tetragonal diplatinum silicide, wavelength: 633, thickness: 10 by r2SCAN, for the best-conducting or the mean polarisation (remark: above a zero of ε1 at 3.58 eV that is too damped to count) => energy of the lowest-lying plasmon mode for the most conducting or the mean polarization 22.34 eV
Mn2 O6 Pb1 (P-31m) by HSE => calculated band gap 2.1 eV
pyrochlore Y2Ge2O7 (Fd-3m) by a photodiode's simulation (drift-diffusion, with HSE06's gap and AMSET on r2SCAN's bands) => photodetector bandwidth 8.63 GHz, bandwidth-efficiency product (BEP) 8.63 GHz, saturation photocurrent per unit area 1002.3 A/cm², QE at 193 nm 100 %
ditantalum pentoxide (Ta2O5) (Pmmn) by r²SCAN => electronic contribution to the dielectric constant from r2SCAN 4.68; vs experiment: Ta2O5 (phase not stated): electronic permittivity = 4.84 (from refractive index squared)